| formula | space group | case | theory | remark | result |
|---|---|---|---|---|---|
| bare monoclinic HfO2(-111) | - | N atom (bonded to 2 C and Hf, and to Hf of the surface; N-C 1.46 to 1.48 Å, N-Hf 2.34 Å, N-surface Hf 2.38 Å) of intact adsorbed HfCp(NMe2)3, coverage 0.76 per nm² | r2SCAN ΔSCF on r2SCAN+rVV10 geometries | its lab check passed, but had no case like this | N 1s BE (vs. E_vac of the adsorbate-free surface, one-point calibration to experiment) 403.27 eV |
| dissociation step *Al(CH3)3 → *Al(CH3)2 + *CH3 on the (321) facet of Mo | - | - | r2SCAN+rVV10//rev-vdW-DF2 | the same calculation in rev-vdW-DF2 missed its lab check; no saddle was found on the path; the top lies below the separated reactants or products | activation energy along the proposed path, from the adsorbed reactant -0.02 eV; apparent activation energy along the proposed path, relative to the reactant in the gas phase -2.86 eV |
| InGaZnO4 | P2/m | Ag on Ga's site, Ga and Zn ordered in rows, charge +1, spin 1/2, about Cs symmetry, nucleus: Zn with 4 O at 1.95 to 1.99 Å, 1.99 Å from the atom with the most spin, mean of 2 alike | DD-PBE0 on HSE06 geometries | - | ⁶⁷Zn quadrupolar coupling constant C_Q 11.0 MHz; local spin population from Voronoi analysis 0.011 electrons |
| model SiOCH: methylated a-SiO2, 2.8 Si-CH3 nm⁻², 1.4 OH nm⁻² | - | reaction O-H* + Si(nBu)(OH)3 → O-Si(nBu)(OH)2* + H2O (Si(nBu)(OH)3 = butyltrihydroxysilane), 1.45 nm² cell, gas at 10 Pa | transition-state theory on rev-vdW-DF2//r2SCAN+rVV10 | this method missed its lab check on sticking probabilities; one patch of a glass that a learned potential made; the slab may have a lower form; with estimated vibrations | common logarithm of the net per-site reaction rate in s⁻¹ at 150 °C, competition from other reactions ignored -7.2; common logarithm of the net per-site reaction rate in s⁻¹ at 250 °C, competition from other reactions ignored -6.4; common logarithm of the net per-site reaction rate in s⁻¹ at 350 °C, competition from other reactions ignored -5.9; common logarithm of the net per-site reaction rate in s⁻¹ at 450 °C, competition from other reactions ignored -5.5 |